First-principles data

Formula, Symmetry, Theory, Mean atomic volume [Å³ per atom]
Ti2VMo2, "R-3m, #166", PET-OMAD-S (machine-learned potential), 14.9
In4S2SeTe3, Imm2, BEEF-vdW, 28.3